First-principles data

crystal; system; method; remark; result
amorphous InGaZnO4; "O atom (neighbours Zn at 1.85 Å (which has 3 O), Zn at 1.97 Å (5 O), In at 2.09 Å (5 O); 2.97 Å from the defect) at an O vacancy (charge +2; the missing O was bonded to 2 In, 1 Ga and 1 Zn; nearest metals Zn at 2.5 Å, In at 2.5 Å, Ga at 2.7 Å, In at 2.8 Å and Zn at 3.1 Å)"; r2SCAN with half a core hole; "such values missed their lab check; a learned potential made the glass"; "O K-edge onset energy relative to that of the same atom in the defect-free cell -0.07 eV; defect-induced shift of the same atom's O K-edge absorption centroid 0.02 eV"
amorphous phase of In-Ga-Zn-O with 4:1:1 cation stoichiometry; "O atom (of a hydroxyl; neighbours Zn at 1.99 Å (which has 5 O), Ga at 2.07 Å (5 O), In at 2.24 Å (6 O); H at 1.025 Å; 1.03 Å from the defect) at interstitial H (charge +1; as a hydroxyl; nearest metals Zn at 2.3 Å, In at 2.6 Å, Ga at 2.7 Å, In at 2.7 Å and In at 2.9 Å)"; r2SCAN with half a core hole; "such values missed their lab check; a learned potential made the glass; includes a lasting rearrangement of the glass"; "O K-edge onset energy relative to that of the same atom in the defect-free cell 1.11 eV; defect-induced shift of the same atom's O K-edge absorption centroid 1.05 eV"
amorphous In-Ga-Zn oxide (In:Ga:Zn = 1:1:2); "O atom (neighbours Zn at 1.94 Å (which has 3 O), Zn at 1.96 Å (4 O), Zn at 2.11 Å (4 O), Zn at 2.26 Å (4 O); 2.72 Å from the defect) at an O vacancy (charge 0; the missing O was bonded to 1 In, 1 Ga and 2 Zn; nearest metals Ga at 1.7 Å, Zn at 1.7 Å, In at 1.8 Å, Zn at 2.3 Å and In at 3.4 Å)"; r2SCAN with a full core hole; "such values missed their lab check; a learned potential made the glass"; "O K-edge onset energy relative to that of the same atom in the defect-free cell -0.12 eV; defect-induced shift of the same atom's O K-edge absorption centroid -0.24 eV"
a-In-Zn-O (cation ratio In:Zn = 1:1); "O atom (neighbours Zn at 1.93 Å (which has 4 O), In at 2.08 Å (5 O), Zn at 2.12 Å (4 O), In at 2.24 Å (6 O); 2.93 Å from the defect) at an O vacancy (charge +2; the missing O was bonded to 1 In and 3 Zn; nearest metals Zn at 2.3 Å, Zn at 2.3 Å, Zn at 2.5 Å, In at 2.5 Å and Zn at 3.0 Å)"; r2SCAN with half a core hole; "such values missed their lab check; a learned potential made the glass"; "O K-edge onset energy relative to that of the same atom in the defect-free cell 0.06 eV; defect-induced shift of the same atom's O K-edge absorption centroid 0.11 eV"
amorphous form of Ga₂O₃; "O atom (neighbours Ga at 1.84 Å (which has 4 O), Ga at 1.90 Å (5 O), Ga at 1.91 Å (3 O); 3.06 Å from the defect) at an O vacancy (charge 0; the missing O was bonded to 3 Ga; nearest metals Ga at 1.5 Å, Ga at 1.7 Å, Ga at 2.2 Å, Ga at 3.3 Å and Ga at 3.5 Å)"; r2SCAN with half a core hole; "such values missed their lab check; a learned potential made the glass"; "O K-edge onset energy relative to that of the same atom in the defect-free cell -0.62 eV; defect-induced shift of the same atom's O K-edge absorption centroid 0.00 eV"
amorphous phase of In-Ga-Zn-O with 1:2:1 cation stoichiometry; "O atom (neighbours Ga at 1.83 Å (which has 4 O), Zn at 1.95 Å (4 O), In at 2.21 Å (6 O), Zn at 2.26 Å (4 O); 2.95 Å from the defect) at an O vacancy (charge 0; the missing O was bonded to 1 In, 1 Ga and 1 Zn; nearest metals Ga at 1.6 Å, Zn at 1.8 Å, In at 2.0 Å, Zn at 3.4 Å and Ga at 3.5 Å)"; r2SCAN with a full core hole; "such values missed their lab check; a learned potential made the glass"; "O K-edge onset energy relative to that of the same atom in the defect-free cell -0.12 eV; defect-induced shift of the same atom's O K-edge absorption centroid 0.00 eV"
a-In-Ga-O (cation ratio In:Ga = 1:1); "O atom (neighbours Ga at 1.90 Å (which has 4 O), Ga at 1.96 Å (4 O), In at 2.27 Å (5 O), In at 2.32 Å (5 O); 2.5 Å from the defect) at an O vacancy (charge +2; the missing O was bonded to 1 In and 2 Ga; nearest metals In at 2.1 Å, Ga at 2.2 Å, Ga at 2.3 Å, Ga at 2.7 Å and Ga at 3.2 Å)"; r2SCAN with half a core hole; "such values missed their lab check; a learned potential made the glass; includes a lasting rearrangement of the glass"; "O K-edge onset energy relative to that of the same atom in the defect-free cell 0.13 eV; defect-induced shift of the same atom's O K-edge absorption centroid -0.62 eV"
amorphous phase of In-Ga-Zn-O with 5:1:6 cation stoichiometry; "O atom (of a hydroxyl; neighbours In at 2.14 Å (which has 5 O), In at 2.20 Å (6 O), Zn at 2.47 Å (5 O); H at 0.994 Å; 0.99 Å from the defect) at interstitial H (charge +1; as a hydroxyl; nearest metals In at 2.5 Å, In at 2.7 Å, In at 2.7 Å, Zn at 2.8 Å and Zn at 3.0 Å)"; r2SCAN with a full core hole; "such values missed their lab check; a learned potential made the glass"; "O K-edge onset energy relative to that of the same atom in the defect-free cell 1.64 eV; defect-induced shift of the same atom's O K-edge absorption centroid 1.37 eV"
amorphous In2O3; O atom (of those within 4 Å) whose 1s level changes most at an O vacancy (charge +2); r2SCAN with half a core hole; "such values missed their lab check; a learned potential made the glass; some sites aren't minima in HSE06; some sites include a lasting rearrangement of the glass"; "average defect-induced shift in the oxygen K-edge absorption onset over 16 sites, each referenced to the same atom without the defect -0.22 eV; minimum signed shift among 16 sites of the O K-edge NEXAFS onset from that of the same atom in the defect-free cell -0.71 eV; shift in the O K-edge onset energy relative to the same atom in the defect-free structure, highest value among 16 sites 0.15 eV; 1σ(ΔE_onset) for O K-edge absorption over 16 sites 0.30 eV; shift of the onset of the O K-edge absorption (relative to the same atom without the defect, mean over the 9 sites where it's bonded to 3 In) -0.25 eV; shift of the onset of the O K-edge absorption (relative to the same atom without the defect, mean over the 7 sites where it's bonded to 4 In) -0.19 eV"
amorphous In-Ga-Zn oxide (In:Ga:Zn = 1:1:4); "O atom (neighbours Ga at 1.86 Å (which has 4 O), Zn at 1.93 Å (4 O), In at 2.28 Å (5 O), In at 2.63 Å (4 O); 2.73 Å from the defect) at an O vacancy (charge 0; the missing O was bonded to 2 In and 2 Zn; nearest metals In at 1.8 Å, In at 2.2 Å, Zn at 2.4 Å, Zn at 3.0 Å and Zn at 3.4 Å)"; r2SCAN with a full core hole; "such values missed their lab check; a learned potential made the glass; it may ionize in a larger cell"; "O K-edge onset energy relative to that of the same atom in the defect-free cell -0.66 eV; defect-induced shift of the same atom's O K-edge absorption centroid -0.46 eV"
amorphous phase of In-Ga-Zn-O with 5:1:3 cation stoichiometry; "O atom (neighbours Ga at 1.83 Å (which has 5 O), In at 2.10 Å (5 O), In at 2.16 Å (4 O); 3.34 Å from the defect) at an O vacancy (charge 0; the missing O was bonded to 3 In and 1 Zn; nearest metals In at 1.7 Å, In at 1.8 Å, In at 2.7 Å, Zn at 2.7 Å and In at 3.6 Å)"; r2SCAN with a full core hole; "such values missed their lab check; a learned potential made the glass"; "O K-edge onset energy relative to that of the same atom in the defect-free cell -0.27 eV; defect-induced shift of the same atom's O K-edge absorption centroid 0.02 eV"
amorphous phase of In-Ga-Zn-O with 1:3:6 cation stoichiometry; "O atom (of a hydroxyl; neighbours Ga at 1.91 Å (which has 5 O), In at 2.23 Å (6 O), Zn at 2.24 Å (6 O); H at 0.994 Å; 0.99 Å from the defect) at interstitial H (charge +1; as a hydroxyl; nearest metals Ga at 2.3 Å, Zn at 2.5 Å, In at 2.6 Å, In at 2.9 Å and Ga at 2.9 Å)"; r2SCAN with a full core hole; "such values missed their lab check; a learned potential made the glass"; "O K-edge onset energy relative to that of the same atom in the defect-free cell 1.93 eV; defect-induced shift of the same atom's O K-edge absorption centroid 1.16 eV"
amorphous In-Ga-Zn oxide (In:Ga:Zn = 10:1:1); "O atom (of a hydroxyl; neighbours In at 2.11 Å (which has 6 O), In at 2.13 Å (6 O); H at 0.973 Å; 0.97 Å from the defect) at interstitial H (charge +1; as a hydroxyl; nearest metals In at 2.6 Å, In at 2.6 Å, Ga at 2.7 Å, In at 3.1 Å and Zn at 3.2 Å)"; r2SCAN with a full core hole; "such values missed their lab check; a learned potential made the glass"; "O K-edge onset energy relative to that of the same atom in the defect-free cell 2.41 eV; defect-induced shift of the same atom's O K-edge absorption centroid 0.82 eV"
amorphous In-Ga-Zn oxide (In:Ga:Zn = 2:1:2); "O atom (neighbours Ga at 1.88 Å (which has 4 O), Zn at 2.07 Å (4 O), In at 2.25 Å (6 O), In at 2.37 Å (5 O); 2.31 Å from the defect) at an O vacancy (charge +2; the missing O was bonded to 2 In and 1 Zn; nearest metals In at 2.1 Å, In at 2.4 Å, Zn at 2.7 Å, Ga at 3.1 Å and Zn at 3.4 Å)"; r2SCAN with a full core hole; "such values missed their lab check; a learned potential made the glass"; "O K-edge onset energy relative to that of the same atom in the defect-free cell -0.98 eV; defect-induced shift of the same atom's O K-edge absorption centroid -0.42 eV"
amorphous phase of In-Ga-Zn-O with 4:2:3 cation stoichiometry; "O atom (neighbours Ga at 1.87 Å (which has 4 O), In at 2.13 Å (4 O), In at 2.16 Å (5 O); 2.76 Å from the defect) at an O vacancy (charge 0; the missing O was bonded to 1 In, 1 Ga and 2 Zn; nearest metals Ga at 1.7 Å, Zn at 1.9 Å, Zn at 2.0 Å, In at 2.9 Å and Ga at 3.2 Å)"; LAK with a full core hole on r2SCAN geometries; "such values missed their lab check; a learned potential made the glass"; "O K-edge onset energy relative to that of the same atom in the defect-free cell -0.23 eV; defect-induced shift of the same atom's O K-edge absorption centroid -0.08 eV"